We ran HSE06 on r²SCAN geometries on a Zn atom (neighbours O at 1.90, 1.98 and 2.00 Å; nearest metal Zn at 2.80 Å; 1.89 Å from the defect) with the most spin in its sphere at an O vacancy with one H 2.7 Å away (charge 0; as H on metal; the missing O was bonded to 1 In and 3 Zn; the metals nearest to the vacant site are Zn at 1.9 Å, Zn at 2.0 Å, In at 2.2 Å, Zn at 2.2 Å and Zn at 3.1 Å) in amorphous multicomponent oxide with In, Ga and Zn cations in a mole ratio of 5:1:6 (remark: a learned potential made the glass; it may ionize in a larger cell; this form is never the stable one in HSE06) and found that its s-channel spin population in the atom's projector augmented-wave sphere is 0.062 electrons, its l = 1 projected spin population in the atom's PAW augmentation sphere is 0.046 electrons and its l = 2 spin population in the atom's PAW augmentation sphere is 0.007 electrons.
When a Zn atom (neighbours O at 1.90 and 1.93 Å; nearest metal Zn at 2.74 Å; 2.34 Å from the defect) with the most spin in its sphere at an O vacancy holding one H (charge 0; as H on metal; the missing O was bonded to 1 In and 3 Zn; nearest metals Zn at 1.8 Å, Zn at 1.9 Å, In at 2.1 Å, Zn at 2.3 Å and Zn at 3.4 Å) in amorphous InGaZnO4 with a low mass density of 4.75 g cm⁻³ is calculated with HSE06 on r²SCAN geometries (remark: a learned potential made the glass; this form is never the stable one in HSE06), the s-channel spin population in the atom's projector augmented-wave sphere is 0.087 electrons, the l = 1 projected spin population in the atom's PAW augmentation sphere is 0.065 electrons and the l = 2 spin population in the atom's PAW augmentation sphere is 0.014 electrons.
We ran r2SCAN meta-GGA on an O atom (neighbours Ga at 2.07 Å (which has 5 O), In at 2.17 Å (6 O), In at 2.20 Å (6 O), In at 2.34 Å (4 O); 4.18 Å from the defect) at an O vacancy holding one H (charge 0; as H on metal; the missing O was bonded to 1 In and 2 Ga; nearest metals In at 2.1 Å, Ga at 2.1 Å, Ga at 2.2 Å, Ga at 3.1 Å and In at 3.4 Å) in non-crystalline In-Ga oxide of metal composition In:Ga = 1:1 (remark: a learned potential made the glass; this form is never the stable one in HSE06) and found that its s-channel spin population in the atom's projector augmented-wave sphere is 0.009 electrons and its l = 1 projected spin population in the atom's PAW augmentation sphere is 0.056 electrons.
We ran LAK on r²SCAN geometries on a Ga atom (neighbours O at 1.84, 1.87, 1.88 and 1.88 Å; nearest metal Ga at 3.23 Å; 4.31 Å from the defect) at an O vacancy with one H 4.0 Å away (charge 0; as H on metal; the missing O was bonded to 2 In and 2 Ga; the metals nearest to the vacant site are In at 1.7 Å, Zn at 1.8 Å, Ga at 2.2 Å, Ga at 3.2 Å and Ga at 3.6 Å) in amorphous In-Ga-Zn oxide (In:Ga:Zn = 2:3:1) (remark: a learned potential made the glass; it may ionize in a larger cell; this form is never the stable one in HSE06) and found that its s-channel spin population in the atom's projector augmented-wave sphere is 0.005 electrons, its l = 1 projected spin population in the atom's PAW augmentation sphere is 0.004 electrons and its l = 2 spin population in the atom's PAW augmentation sphere is 0.001 electrons.
When an O atom (neighbours Ga at 1.86 Å (which has 4 O), Ga at 1.89 Å (5 O), In at 2.08 Å (4 O); 3.21 Å from the defect) at an O vacancy holding one H (charge 0; as H on metal; the missing O was bonded to 1 In and 2 Ga; nearest metals Ga at 1.7 Å, Ga at 2.1 Å, In at 3.0 Å, Ga at 3.2 Å and Ga at 3.3 Å) in amorphous In-Ga-Zn oxide (In:Ga:Zn = 1:4:1) is calculated with r2SCAN meta-GGA (remark: a learned potential made the glass; it may ionize in a larger cell; this form is never the stable one in HSE06), the s-channel spin population in the atom's projector augmented-wave sphere is 0.006 electrons and the l = 1 projected spin population in the atom's PAW augmentation sphere is 0.045 electrons.
We ran LAK on r²SCAN geometries on a Ga atom (neighbours O at 1.86, 1.88 and 1.92 Å; nearest metal Zn at 2.77 Å; 1.89 Å from the defect) with the most spin in its sphere at an O vacancy holding one H (charge 0; as H on metal; the missing O was bonded to 1 Ga and 2 Zn; nearest metals Zn at 1.6 Å, Ga at 1.9 Å, Zn at 1.9 Å, Ga at 3.3 Å and Ga at 3.4 Å) in non-crystalline Ga-Zn oxide of metal composition Ga:Zn = 1:1 (remark: a learned potential made the glass; this form is never the stable one in HSE06) and found that its s-channel spin population in the atom's projector augmented-wave sphere is 0.167 electrons, its l = 1 projected spin population in the atom's PAW augmentation sphere is 0.117 electrons and its l = 2 spin population in the atom's PAW augmentation sphere is 0.002 electrons.
We ran LAK on r²SCAN geometries on a Zn atom (neighbours O at 1.92, 2.01 and 2.03 Å; nearest metal Zn at 2.80 Å; 1.88 Å from the defect) at an O vacancy with one H 2.9 Å away (charge 0; as H on metal; the missing O was bonded to 1 Ga and 3 Zn; the metals nearest to the vacant site are Zn at 1.7 Å, Zn at 1.9 Å, Ga at 3.4 Å, Zn at 3.4 Å and Ga at 3.6 Å) in amorphous Ga-Zn oxide (Ga:Zn = 1:2) (remark: a learned potential made the glass; this form is never the stable one in HSE06) and found that its s-channel spin population in the atom's projector augmented-wave sphere is 0.065 electrons, its l = 1 projected spin population in the atom's PAW augmentation sphere is 0.050 electrons and its l = 2 spin population in the atom's PAW augmentation sphere is -0.002 electrons.
When a Ga atom (neighbours O at 1.83, 1.89 and 1.90 Å; H at 1.58 Å; nearest metal Zn at 3.04 Å; 1.58 Å from the defect) at an O vacancy holding one H (charge 0; as H on metal; the missing O was bonded to 2 Ga and 1 Zn; nearest metals Ga at 1.7 Å, Ga at 1.9 Å, Zn at 2.6 Å, Ga at 3.0 Å and Ga at 3.2 Å) in amorphous multicomponent oxide with In, Ga and Zn cations in a mole ratio of 1:2:1 is calculated with r2SCAN meta-GGA (remark: a learned potential made the glass; it may ionize in a larger cell; this form is never the stable one in HSE06), the s-channel spin population in the atom's projector augmented-wave sphere is 0.029 electrons, the l = 1 projected spin population in the atom's PAW augmentation sphere is 0.028 electrons and the l = 2 spin population in the atom's PAW augmentation sphere is 0.003 electrons.
When an In atom (neighbours O at 2.08, 2.12, 2.16 and 2.19 Å; nearest metal Zn at 3.30 Å; 2.06 Å from the defect) at an O vacancy with one H 4.3 Å away (charge 0; as H on metal; the missing O was bonded to 2 In and 2 Zn; the metals nearest to the vacant site are Zn at 1.9 Å, In at 2.1 Å, Zn at 2.2 Å, Zn at 2.6 Å and Zn at 3.2 Å) in amorphous multicomponent oxide with In, Ga and Zn cations in a mole ratio of 1:1:2 is calculated with HSE06 on r²SCAN geometries (remark: a learned potential made the glass; it may ionize in a larger cell; this form is never the stable one in HSE06), the s-channel spin population in the atom's projector augmented-wave sphere is 0.051 electrons, the l = 1 projected spin population in the atom's PAW augmentation sphere is 0.022 electrons and the l = 2 spin population in the atom's PAW augmentation sphere is 0.007 electrons.
We ran LAK on r²SCAN geometries on an O atom (neighbours Ga at 1.86 Å (which has 4 O), Ga at 1.90 Å (4 O), Ga at 1.92 Å (2 O); 2.77 Å from the defect) at an O vacancy holding one H (charge 0; as H on metal; the missing O was bonded to 2 Ga and 1 Zn; nearest metals Zn at 1.7 Å, Ga at 2.1 Å, Ga at 2.5 Å, Ga at 3.0 Å and Ga at 3.2 Å) in amorphous Ga-Zn oxide (Ga:Zn = 2:1) (remark: a learned potential made the glass; it may ionize in a larger cell; this form is never the stable one in HSE06) and found that its s-channel spin population in the atom's projector augmented-wave sphere is 0.007 electrons and its l = 1 projected spin population in the atom's PAW augmentation sphere is 0.045 electrons.
We ran LAK on r²SCAN geometries on an H atom (neighbours Ga at 1.67 Å (which has 3 O), Ga at 1.97 Å (4 O); nearest O at 2.50 and 2.51 Å) at an O vacancy holding one H (charge 0; as H on metal; the missing O was bonded to 3 Ga; nearest metals Ga at 1.5 Å, Ga at 1.7 Å, Ga at 2.7 Å, Ga at 2.8 Å and Ga at 3.4 Å) in amorphous Ga2O3 (remark: a learned potential made the glass; this form is never the stable one in HSE06) and found that its s-channel spin population in the atom's projector augmented-wave sphere is 0.038 electrons.
When an O atom (neighbours Ga at 1.83 Å (which has 4 O), Ga at 1.85 Å (3 O), Ga at 1.90 Å (5 O); 3.36 Å from the defect) at an O vacancy holding one H (charge 0; as H on metal; the missing O was bonded to 3 Ga; nearest metals Ga at 1.6 Å, Ga at 1.7 Å, Ga at 2.3 Å, Ga at 3.3 Å and Ga at 3.4 Å) in amorphous Ga-Zn oxide (Ga:Zn = 5:1) is calculated with LAK on r²SCAN geometries (remark: a learned potential made the glass; this form is never the stable one in HSE06), the s-channel spin population in the atom's projector augmented-wave sphere is 0.007 electrons and the l = 1 projected spin population in the atom's PAW augmentation sphere is 0.057 electrons.